Computed values

With hybrid DFT (HSE06), we obtain for S migration by the interstitial mechanism in CaF2 (Fm-3m) (path: the lowest for long-range travel, charge +2) (remark: a rival form or path lies close; not checked against measurements) a ΔVm (> 0 if the migration barrier rises under compression) of 5.3 Å³, a strain derivative of the migration barrier for biaxial strain in the (001) plane (tensile positive), minimum over orientations of -60 meV/%, a rate of change of the diffusion barrier with equibiaxial tensile strain in the (001) plane, highest value over orientations of -29 meV/%, a lowest (signed) strain coefficient of the migration energy among orientations, under uniaxial tension along [110] of -100 meV/% and an upper limit over orientations of the slope of hopping barrier versus tensile strain, uniaxial loading along [110] of 69 meV/%.

With B3LYP-D4/C-PCM with 12 explicit outer waters, we obtain for Hf(HPO4)2(OH)(H2O)2⁻ (aq) (pentagonal bipyramidal, singlet, ligand bound by 4 phosphoryl O, protonated at phosphoryl O ×2; ligand, in any protonation state: phosphate) an average Hf–O(phosphoryl) bond length of 2.198 Å, an average Hf–O distance to the hydroxo ligands of 2.003 Å, a d_avg(Hf–OH₂) of 2.253 Å, a number of H-bonds donated to outer-shell waters of 7 and a number of hydrogen bonds accepted from outer-sphere water molecules of 11.